* CsHSe, (100)-oriented film, thickness ≈ 10 Å, indices referred to the ordered cell: TASK IP 4.18 eV
* Co4IrTa (F-43m), neutral vacant Ta site, 24 atoms per supercell, pure elements as reference: PET-OMat-S (machine-learned potential) ΔEf 4.14 eV
* mullite-type Al4Bi2O9: DD-RSH-CAM computed largest spacing between adjacent energy levels near the Fermi level 5.447 eV, computed energy of the lowest unoccupied state relative to the highest occupied state 5.447 eV
* AuPd3La2As4 (C222): MS0 DOS near EF (about ±0.4 eV) 0.338 states/eV per atom
* Mo2RhPt (P4/mmm), neutral Pt-on-Rh antisite, 32-atom cell, from the pure elements: PET-OMat-S (machine-learned potential) ΔEf -0.07 eV
* cubic LiI, (110) slab, 6.3-Å-thick slab: HSE06 computed energy band gap 4.15 eV; vs lab value: bulk LiI (Fm-3m): band gap 5.9 eV
* Bi2Te3-type In2Te3, Ti at the In position, 1 in every 14 substituted: r2SCAN DOS near EF (about ±0.4 eV) 0.270 states/eV per atom
* WZrGe (Pnma), (001) slab, 12.4-Å-thick slab: r²SCAN+SOC WF 4.22 eV